DFT results

Crystal & Space group & System & Functional & Remark & Surface energy per unit area [J/m²] \\
\hline
Au6GeBi2 & P-3m1 & (0001) slab, 17.4 Å film & PET-OMAD-S (machine-learned potential) & - & 0.7 \\
TlCuF3 & I4/mcm & (100) slab, 5.9 Å film & DFT (LDA) & doubtful: it includes the strain energy of another functional's geometry & 0.4 \\
BaAuBiSe3 & P21/m & (010) slab, 6.4 Å film & WC & doubtful: it includes the strain energy of another functional's geometry & 0.6 \\
MoAl4 & I4/m & (001) slab, 10.5 Å film & PET-OMat-S (machine-learned potential) & - & 1.7 \\
La3Ni2N3P2 & I4/mmm & (100) surface, 5.7 Å film & DFT-PBEsol & - & 1.6 \\
Eu5Pd2 & C2/c & (001) surface, 3.8 Å film & DFT-r2SCAN & - & 0.7 \\
Ru2CoNi2Al5 & P4mm & (110) surface, 8.3 Å film & HSEsol & doubtful: it includes the strain energy of another functional's geometry & 2.4 \\
Pd2Ag2Al & I4/mmm & (110) slab, 6.1 Å film & DFT-PBEsol & - & 1.4 \\
CoPt8 & I4/mmm & (100) slab, 12.4 Å film & DFT-r2SCAN & - & 2.2 \\
TaCrB4 & P6/mmm & (11-20) slab, 6.1 Å film & SevenNet-0 (machine-learned potential) & - & 2.0 \\
Ba4SbBr5 & C2/m & (010) surface, 9.8 Å film & DFT-r2SCAN & - & 0.4 \\
WSb2S & C2/m & (110) slab, 12.5 Å film & DFT-HSE06 & doubtful: it includes the strain energy of another functional's geometry & 0.9 \\